First-principles data

An O atom (bonded to 2 In and 1 Ga; 3.21 Å from the defect) at interstitial H (charge +1; as a hydroxyl; nearest metals In at 2.6 Å, In at 2.7 Å, In at 2.8 Å, Ga at 3.0 Å and In at 3.2 Å) in amorphous multicomponent oxide with In, Ga and Zn cations in a mole ratio of 10:1:1 was studied in DFT (r2SCAN) (remark: not checked against measurements; a learned potential made the glass; without the cell's charged background, about 0.2 eV higher per unit of positive charge; with the core hole its sign may differ), where its initial-state O 1s core-level binding energy shift relative to the O average in the defect-free film equals 0.25 eV and its initial-state oxygen 1s core-electron binding energy minus that of the same atom without the defect equals -0.04 eV.
An O atom (bonded to 4 In; 3.04 Å from the defect) at an O vacancy holding one H (charge +1; as H on metal; the missing O was bonded to 3 In; nearest metals In at 2.3 Å, In at 2.7 Å, In at 2.8 Å, In at 2.8 Å and In at 3.6 Å) in non-crystalline In₂O₃ was studied in DFT (r2SCAN) (remark: not checked against measurements; a learned potential made the glass; without the cell's charged background, about 0.2 eV higher per unit of positive charge; with the core hole its sign may differ), where its initial-state O 1s core-level binding energy shift relative to the O average in the defect-free film equals 0.49 eV and its initial-state oxygen 1s core-electron binding energy minus that of the same atom without the defect equals 0.00 eV.
Within DFT (r2SCAN), an O atom (bonded to 2 Ga and 1 Zn; 3.79 Å from the defect) at interstitial H (charge +1; as a hydroxyl; nearest metals Zn at 2.5 Å, Ga at 2.5 Å, Zn at 2.5 Å, Ga at 2.7 Å and Zn at 3.0 Å) in amorphous InGaZnO4 of low density (5.53 g/cm³) (remark: not checked against measurements; a learned potential made the glass; without the cell's charged background, about 0.2 eV higher per unit of positive charge; with the core hole its sign may differ) is found to have an initial-state O 1s core-level binding energy shift relative to the O average in the defect-free film of 0.70 eV and an initial-state oxygen 1s core-electron binding energy minus that of the same atom without the defect of 0.38 eV.
An O atom (bonded to 4 In; 2.79 Å from the defect) at an O vacancy (charge 0; the missing O was bonded to 3 In and 1 Ga; nearest metals In at 2.1 Å, In at 2.1 Å, Ga at 2.2 Å, In at 2.4 Å and In at 2.6 Å) in amorphous multicomponent oxide with In, Ga and Zn cations in a mole ratio of 3:1:1 was studied in DFT (r2SCAN) (remark: not checked against measurements; a learned potential made the glass; it may ionize in a larger cell; with the core hole its sign may differ), where its initial-state O 1s core-level binding energy shift relative to the O average in the defect-free film equals 0.06 eV and its initial-state oxygen 1s core-electron binding energy minus that of the same atom without the defect equals 0.35 eV.